Computed values

With DFT-HSE06, we obtain for V substituting for Ta in TaWO4 [P-6m2] (1 in 4) a net μ_spin per cell of 2.091 Bohr magnetons and a largest single-site spin moment (m_max) of 1.385 Bohr magnetons.
With DFT-r2SCAN, we obtain for the (001) surface of open-framework elemental silicon (Si24) (19.0-Å-thick slab passivated with hydrogen) an E_surf with the bulk solid and H2 molecules as reference states of 0.086 J/m2.
With HSE06@PBE, we obtain for a neutral Ge interstitial in 6H-germanium carbide [#186] (36-site supercell) a calculated largest gap near EF of 0.980 eV and a calculated E_gap (HOMO-LUMO) of 0.980 eV.
With DFT-PBEsol, we obtain for rhombohedral dialuminum trisulfide [#167] a K0 of 103 GPa.
With HSE06@PBE, we obtain for a (001)-oriented tetragonal zinc monosulfide surface [#136] (t_film = 7.6 Å) a calculated minimum direct energy gap of 3.763 eV. In experiments on bulk ZnS (β, F-43m), the band gap is 3.6 eV (0 K).
Calculations on orthorhombic Co12MoNbTa2 [#44] with WC (remark: doubtful: the average over energy may be far from the value at the Fermi level itself, and can even change the other way) yield a density of states N(E) averaged over approximately EF ± 0.4 eV of 1.042 states/eV per atom.
With DFT-PBE, we obtain for orthorhombic ferric antimonate [#22] a largest single-site spin moment (m_max) of 3.597 Bohr magnetons.
Calculations on a neutral H interstitial in SnGeO4 [P-421m] (24-atom cell) with DFT-r2SCAN yield a calculated largest gap near EF of 1.873 eV and a calculated E_gap (HOMO-LUMO) of 0.000 eV.
With DFT (LDA), we obtain for a (100) film of calcium monosilicide (thickness ≈ 11 Å, Ba substituted for the outermost Ca) a WF of 2.91 eV.
Calculations on a (110)-oriented orthorhombic ZnHgCu2 surface [#47] (t_film = 6.4 Å) with DFT-PBE (remark: doubtful: it includes the strain energy of another functional's geometry) yield a specific surface energy of 0.65 J/m2.
With DFT-PBE, we obtain for cubic PrCdMg2 [#225] a total magnetic moment per atom of 0.61 μB/atom.
With r2SCAN+rVV10, we obtain for V substituting for Mo in TaMoS4 [P-6m2] (under +1% of biaxial strain in the (0001) plane, 1 in 4) a substitutional energy of 0.03 eV.